First-principles data

When LaSi2Al2 in I4/mmm is calculated with PET-MAD-S 1.6 (machine-learned potential), the c44 is 12.09 GPa, the νH is 0.406, the aggregate compressional wave velocity VP is 5.003 km/s, the transverse sound velocity vt of the polycrystalline aggregate is 1.986 km/s and the θD from elastic constants is 251.0 K.
When ZnHgSeTe in P3m1 (-1.5% biaxial strain in the (001) plane) is calculated with DFT (PBEsol), the V/N is 27.7 A^3/atom.
When Cd2HgSTe2 in No. 44 is calculated with Stillinger-Weber (force field), the bulk modulus B is 48 GPa.
When Al4AsP3 in Amm2 is calculated with PET-OMat-S+D3(BJ) (machine-learned potential), the θD from elastic constants is 485.8 K.
We ran WC on BaBiI6K in No. 149 and found that its bulk modulus B is 9 GPa.
When CuHfNi2 in No. 139 is calculated with DFT (PBEsol), the bulk modulus B is 185 GPa.
When AlHg3La in No. 107 (ε_biax = -1% in the (001) plane) is calculated with DFT (PBEsol), the frequency of the lowest Γ-point optical mode (negative values denote imaginary frequencies) is 38.25 1/cm.
When BaMoSe4 in No. 88 is calculated with DFT (r2SCAN), the V/N is 32.5 A^3/atom.